First-principles data

At the PET-OMAD-S (machine-learned potential) level, the calcium cadmium niobium oxide CaCdNb$_4$O$_{12}$ (space group C2/m, No. 12) (uniaxial strain ε = -0.5% along [010]) shows an energy relative to the unstrained structure of 0.181 meV per atom and a stress along the uniaxial loading direction (positive for tension) of -0.868 GPa.
According to PET-MAD-S 1.6 (machine-learned potential), the Nb-Cr-Sn compound Nb$_6$Cr$_2$Sn (space group Imm2, No. 44) (-3% biaxial strain parallel to (001)) has an energy relative to the unstrained structure of 20.88 meV per atom and a mean in-plane stress σ$_∥$ (positive = tensile) of -6.923 GPa.
According to r2SCAN+D3(BJ), bismuth monosulfide (BiS) (space group P$\bar{3}$m1, No. 164) (strained +2.4% in shear between [1$\bar{1}$00] and [0001]) has an energy relative to the unstrained structure of 0.967 meV per atom and a tangential stress of 0.477 GPa.
According to DFT (PBEsol), the lutetium silver oxide LuAgO$_2$ (space group P6$_3$/mmc, No. 194) (strained +1.12% in shear between [0001] and [1$\bar{1}$00]) has an energy relative to the unstrained structure of 0.060 meV per atom and a tangential stress of 0.113 GPa.
At the r2SCAN+rVV10 level, SnGe6Se3Te4 (space group R3m) (+1.5% biaxial strain in the (0001) plane, other dimensions held) shows an energy relative to the unstrained structure of 4.122 meV per atom and a mean in-plane stress σ$_∥$ (positive = tensile) of 1.749 GPa.
At the r2SCAN+D3(BJ) level, rhombohedral Hf1 S6 Sn1 Ti1 (space group R-3) (uniaxial [11-20] strain of +0.75%) shows an energy relative to the unstrained structure of 0.388 meV per atom and a stress along the uniaxial loading direction (positive for tension) of 0.881 GPa.
According to r2SCAN meta-GGA, Ag4SiGeS6 (space group P1) (+2% uniaxial strain along [100]) has an energy relative to the unstrained structure of 1.249 meV per atom and a stress along the uniaxial loading direction (positive for tension) of 0.980 GPa.
At the MACE-MPA-0 (machine-learned potential) level, Cu$_2$CdGeS$_2$Te$_2$ (space group Ama2, No. 40) (+1.6% biaxial strain parallel to (100)) shows an energy relative to the unstrained structure of 3.157 meV per atom and a mean in-plane stress σ$_∥$ (positive = tensile) of 1.267 GPa.
According to r2SCAN meta-GGA, Ba$_2$ZnAsBi (space group P2$_1$/m, No. 11) (-2% biaxial strain parallel to (010)) has an energy relative to the unstrained structure of 5.608 meV per atom and a mean in-plane stress σ$_∥$ (positive = tensile) of -1.182 GPa.
According to r2SCAN-L, InAl7N2P6 (space group Pmm2) (+2.4% uniaxial strain along [010]) has an energy relative to the unstrained structure of 4.627 meV per atom and a stress along the uniaxial loading direction (positive for tension) of 3.394 GPa.
At the PET-MAD-S 1.6+D3(BJ) (machine-learned potential) level, Li2SiO3 (space group Cmc21) (+3.6% uniaxial strain along [010]) shows an energy relative to the unstrained structure of 4.684 meV per atom and a stress along the uniaxial loading direction (positive for tension) of 4.303 GPa.
According to GFN1-xTB (tight binding), Ga6PAs5 (space group Cm) (-2% biaxial strain in the (010) plane) has an energy relative to the unstrained structure of 6.497 meV per atom and a mean in-plane stress σ$_∥$ (positive = tensile) of -2.272 GPa.
According to PET-OMat-S+D3(BJ) (machine-learned potential), the cesium mercury gallium fluoride CsHgGaF$_6$ (space group P312, No. 149) (strained +3% in shear between [11$\bar{2}$0] and [1$\bar{1}$00]) has an energy relative to the unstrained structure of 0.358 meV per atom and a tangential stress of 0.208 GPa.
At the DFT (PBEsol) level, the sodium silver thallium sulfide Na$_2$AgTl$_3$S$_6$ (space group C2/m, No. 12) (+0.75% biaxial strain parallel to (001)) shows an energy relative to the unstrained structure of 0.715 meV per atom and a mean in-plane stress σ$_∥$ (positive = tensile) of 0.711 GPa.
According to EAM (force field), the Ti-Mo compound TiMo$_7$ (space group Cmmm, No. 65) (-1% biaxial strain parallel to (100)) has an energy relative to the unstrained structure of 4.216 meV per atom and a mean in-plane stress σ$_∥$ (positive = tensile) of -4.294 GPa.
At the SCAN+rVV10 level, Ge2TeSe (space group P4/mmm) (+0.5% uniaxial strain along [110]) shows an energy relative to the unstrained structure of 0.193 meV per atom and a stress along the uniaxial loading direction (positive for tension) of 0.880 GPa.